formula & space group & system & functional & remark & result \\
\hline
tetragonal GeSi3 & P-4m2, no. 115 & P_Ge (site 1 of 2), substituted fraction x = 1/12 & DFT-PBEsol & doubtful & substitution energy 0.14 eV \\
orthorhombic PtZrGe(010) surface & Pnma, no. 62 & 5.9 Å slab & PET-OMAD-S (machine-learned potential) & - & surface energy 2.06 J/m² \\